| formula | case | functional | remark | ΔE, separated reactants → separated products [eV] |
|---|---|---|---|---|
| methylated amorphous SiO2 (a model of SiOCH), with 2.8 Si-CH3 and 1.4 OH per nm² | reaction [C2H3O2]* + Ru(C6H6)(chd) → [C2H3O2]Ru(C6H6)* + chd (Ru(C6H6)(chd) = (benzene)(1,3-cyclohexadiene)ruthenium) at a full inhibitor layer of acetic acid (bound by AcOH + OH* → C2H3O2* + H2O; 0.7 per nm²), 1.45 nm² cell | r²SCAN+rVV10 | not checked against measurements; one patch of a glass that a learned potential made; the separated products may be too high; the slab may have a lower form | 3.33 |